{"compound": "calcite-type aluminum orthoborate", "system": "+3% (0001) biaxial strain", "method": "PET-OMat-S (machine-learned potential)", "E_strained − E_unstrained [meV per atom]": 26.14, "average in-plane normal stress (+ tensile, − compressive) [GPa]": 16.14}